Computed values

HSE predicts that ordered ZrSe$_{2.5}$S$_{0.5}$ [Pm, no. 6] (carriers: electrons) has a smallest principal electron effective mass (HSE06) of 0.12 m0, a HSE06 electron effective mass along the heaviest direction of 4.29 m0, an assured m*$_{DOS}$,e (HSE06) of 1.06 m0, a N$_v$*K* (electrons, HSE06) of 5.4, an assured N$_v$*K* for electrons (HSE06) of 5.4 and a smallest HSE06-calculated vertical energy difference between the electron band and the next band near the CB edge of 0.20 eV.